With DFT (r2SCAN), we obtain for Ti3Si2N6 (space group P-3m1) a lightness L* of 39, a redness a* of 21, a yellowness b* of -19, a least plasma energy over polarisations of 0.12 eV, a ratio of the second-greatest to the greatest of the three principal plasma energies of 1 and a transmittance of daylight through a film 10 nm thick of 86 %.